Calculated properties

r2SCAN gives Sc6CuSe2 (space group P-62m) a Drude plasma energy ħΩ_p of 2.41 eV, an rms band velocity at the Fermi level of 2.19 ×10⁵ m/s, a ρ0 × λ of 20.9 ×10⁻¹⁶ Ω m², a smallest principal plasma frequency of 1.34 eV, an ωp,max of 3.73 eV and a product of resistivity and electron mean free path along the most favourable axis of 9.33 ×10⁻¹⁶ Ω m².
r2SCAN gives MgTi5Mn4 (space group P4/mmm) a Drude plasma energy ħΩ_p of 2.89 eV, an rms band velocity at the Fermi level of 2.88 ×10⁵ m/s, a ρ0 × λ of 19.1 ×10⁻¹⁶ Ω m², a smallest principal plasma frequency of 1.92 eV, an ωp,max of 3.27 eV and a product of resistivity and electron mean free path along the most favourable axis of 14.9 ×10⁻¹⁶ Ω m².